Crystal  Space group  Case  Method  Atomic volume [Å³/atom]
KAuC2  P4/mmm, no. 123  -  PET-OMat-S+D3(BJ) (machine-learned potential)  23.3
NbRhNi  P63/mmc, no. 194  -  PBEsol  13.7
AgZn2InO4  I-42m, no. 121  -1% [110] uniaxial strain  r2SCANh  13.6
ZnO  P63mc  -1% biaxial strain in the (11-20) plane  HSE06  11.8